Simulation summary

- Cu1 F11 Na1 Zr2 [P-1]: r2SCAN and HSE06 highest polar LO phonon frequency 684 cm-1